First-principles data

| Crystal | Symmetry | Case | Functional | Result |
|---|---|---|---|---|
| AlMo2Ti3 | P4/mmm | at 4 gigapascals | DFT-PBEsol | electronic density of states near the Fermi level (within about 0.2 eV) 1.006 states/eV per atom |
| Cr4Al11 | P-1 | +1.2% uniaxial strain along [100] | DFT-PBEsol | lattice parameter a 5.098 Å; cell length b 5.098 Å; unit-cell edge length c 8.853 Å; crystallographic density Dx 3.853 g cm⁻³; mean nearest-neighbour (NN) spacing 2.502 Å; smallest first-neighbour distance of aluminum 2.451 Å |
| Ir7Ti2 | Fmmm | - | SevenNet-l3i5 (machine-learned potential) | softest optical mode frequency at q = 0 (negative if unstable) -85.20 1/cm |
| Al2PtTa4Nb | Pm | constrained to the NbMo4PtAl2 lattice | rVV10 | electronic density of states near the Fermi level (within about 0.2 eV) 0.510 states/eV per atom |